FeNb2S6 in Cm, -0.8% uniaxial strain along [010]
functional: DFT-LDA
remark: doubtful
electron band mass: 0.50 mₑ

ordered Cd<sub>0.5</sub>Zn<sub>0.5</sub>Se<sub>0.875</sub>Te<sub>0.125</sub> in Pmm2
functional: mBJ
electron band mass: 0.18 mₑ

Na<sub>2</sub>TlInBr<sub>4</sub> in P-1
functional: r2SCAN meta-GGA
electron band mass: 0.38 mₑ

Sr2TiPtO6 in P4/mbm
functional: r2SCAN meta-GGA
electron band mass: 3.95 mₑ

ordered Ba<sub>0.5</sub>Sr<sub>0.5</sub>HfO<sub>3</sub> in P4/mmm
functional: DFT (PBEsol)
electron band mass: 0.46 mₑ

PbZrO<sub>3</sub> (lead zirconium oxide) in P4mm, constrained to the PbSnO<sub>3</sub> lattice
functional: r2SCAN meta-GGA
electron band mass: 0.31 mₑ

orthorhombic zinc germanium dinitride, uniaxial strain ε = +0.75% along [100]
functional: r2SCAN meta-GGA
electron band mass: 0.19 mₑ

wurtzite magnesium telluride, uniaxially strained by -4.5% along [11-20], zero transverse strain
functional: HSE06 hybrid DFT
electron band mass: 0.18 mₑ